| crystal | system | functional | remark | result |
|---|---|---|---|---|
| anatase TiO2 | stress-free, space group I41/amd | r2SCAN+rVV10 | not checked against measurements | mean bond length of Ti 1.945 Å; shortest bond of Ti 1.929 Å; effective coordination number of Ti 6; largest displacement of Ti from its ideal site 0.00 Å; largest displacement of O from its ideal site 0.00 Å |
| superlattice of alternating rutile TiO₂ and SiO₂ layers in the (100) orientation | layers alternately 3 and 3 cation planes thick, unstressed cell, SG P2/m | r2SCAN+rVV10 | not checked against measurements | mean bond length of Ti 1.928 Å; shortest bond of Ti 1.888 Å; effective coordination number of Ti 5.9; largest displacement of Ti from its ideal site 0.22 Å; mean bond length of Si 1.806 Å; shortest bond of Si 1.783 Å |
| rutile TiO2 with 2 In for Ti and 1 O vacancy in 8 formula units | lowest arrangement found, stress-free, space group Imm2 | r2SCAN+rVV10 | not checked against measurements | mean bond length of Ti 1.912 Å; shortest bond of Ti 1.764 Å; effective coordination number of Ti 5.1; largest displacement of Ti from its ideal site 0.43 Å; mean bond length of In 2.152 Å; shortest bond of In 2.136 Å |
| TiO₂:Sc (rutile, 2 Sc_Ti + 1 V_O in 8 f.u.) | min-energy config. found, (110) film, 0% biaxial strain, SG Imm2 | r2SCAN+rVV10 | not checked against measurements; for one orientation of the dopants | mean bond length of Ti 1.913 Å; shortest bond of Ti 1.762 Å; effective coordination number of Ti 5.2; largest displacement of Ti from its ideal site 0.41 Å; mean bond length of Sc 2.101 Å; shortest bond of Sc 2.078 Å |
| TiO₂ (anatase, 8 f.u. cell, 1 C in place of Ti) | P1 symmetry, relaxed to zero stress | r2SCAN+rVV10 | not checked against measurements | mean bond length of Ti 1.916 Å; shortest bond of Ti 1.757 Å; effective coordination number of Ti 5.2; largest displacement of Ti from its ideal site 0.20 Å; mean bond length of C 1.284 Å; shortest bond of C 1.254 Å |
| TiO₂ in the rutile structure with Si occupying 1 of the Ti sites in 8 formula units | (110) epilayer with -2% biaxial strain, sp. gr. C2/m | r2SCAN+rVV10 | not checked against measurements; for one orientation of the dopants | mean bond length of Ti 1.916 Å; shortest bond of Ti 1.836 Å; effective coordination number of Ti 5.6; largest displacement of Ti from its ideal site 0.23 Å; mean bond length of Si 1.791 Å; shortest bond of Si 1.774 Å |
| TiO₂ (anatase, 8 f.u.) with 4 of the O sites occupied by F and 1 of the Ti sites vacant | stress-free P2 structure, lowest-energy arrangement identified | r2SCAN+rVV10 | not checked against measurements | mean bond length of Ti 1.927 Å; effective coordination number of Ti 5.7 |
| TiO₂ (anatase, 8 f.u. cell, 5 Ge in place of Ti) | one SQS supercell relaxed to zero stress, P2 symmetry | r2SCAN+rVV10 | not checked against measurements | mean bond length of Ti 1.938 Å; effective coordination number of Ti 6; mean bond length of Ge 1.892 Å; effective coordination number of Ge 6 |
| rutile-phase TiO₂ | (110) film strained 50% of the way to the lattice of RuO2, space group Cmm2 | r2SCAN+rVV10 | not checked against measurements | mean bond length of Ti 1.958 Å; shortest bond of Ti 1.913 Å; effective coordination number of Ti 5.9; largest displacement of Ti from its ideal site 0.07 Å; largest displacement of O from its ideal site 0.00 Å |
| anatase TiO2 with 2 Te for Ti in 8 formula units | one quasi-random cell, stress-free, space group P-1 | r2SCAN+rVV10 | not checked against measurements | mean bond length of Ti 1.920 Å; effective coordination number of Ti 5.4; mean bond length of Te 1.967 Å; effective coordination number of Te 3.8 |
| rutile TiO2 with 3 Te for Ti in 8 formula units | one quasi-random cell, stress-free, space group C2 | r2SCAN+rVV10 | not checked against measurements | mean bond length of Ti 1.937 Å; shortest bond of Ti 1.825 Å; effective coordination number of Ti 5.2; largest displacement of Ti from its ideal site 0.43 Å; mean bond length of Te 1.992 Å; shortest bond of Te 1.890 Å |
| rutile TiO₂ codoped with 1 Ta_Ti and 1 N_O per 16 f.u. | lowest-energy arrangement identified, zero stress, space group Cm (No. 8) | r2SCAN+rVV10 | not checked against measurements | mean bond length of Ti 1.958 Å; shortest bond of Ti 1.865 Å; effective coordination number of Ti 5.9; largest displacement of Ti from its ideal site 0.09 Å; mean bond length of Ta 1.975 Å; shortest bond of Ta 1.951 Å |
| TiO₂ in the rutile structure with Sn occupying 1 of the Ti sites in 16 formula units | stress-free, space group Fmmm | r2SCAN+rVV10 | not checked against measurements | mean bond length of Ti 1.955 Å; shortest bond of Ti 1.895 Å; effective coordination number of Ti 6; largest displacement of Ti from its ideal site 0.08 Å; mean bond length of Sn 2.035 Å; shortest bond of Sn 2.034 Å |
| Er-substituted, oxygen-deficient TiO₂ (α-PbO₂ type, 2 Ti replaced and 1 O removed per 12 f.u.) | stress-free P1 structure, lowest-energy arrangement identified | r2SCAN+rVV10 | not checked against measurements; the α-PbO2-type cell is partly reconstructed; the α-PbO2-type cell's phonons weren't tested | mean bond length of Ti 1.920 Å; effective coordination number of Ti 5.1; mean bond length of Er 2.237 Å; effective coordination number of Er 6.2 |
| rutile TiO₂ codoped with 2 Y_Ti and 2 F_O per 8 f.u. | stress-free P1 structure, lowest-energy arrangement identified | r2SCAN+rVV10 | not checked against measurements; the rutile cell is partly reconstructed | mean bond length of Ti 1.918 Å; shortest bond of Ti 1.752 Å; effective coordination number of Ti 5.1; largest displacement of Ti from its ideal site 0.51 Å; mean bond length of Y 2.244 Å; shortest bond of Y 2.150 Å |
| rutile-phase TiO₂ containing 1 Mg and 2 Sb in place of Ti atoms per 8 formula units | lowest-energy atomic arrangement found, Imm2 after optimization at zero stress | r2SCAN+rVV10 | not checked against measurements | mean bond length of Ti 1.948 Å; shortest bond of Ti 1.824 Å; effective coordination number of Ti 5.7; largest displacement of Ti from its ideal site 0.18 Å; mean bond length of Sb 1.980 Å; shortest bond of Sb 1.950 Å |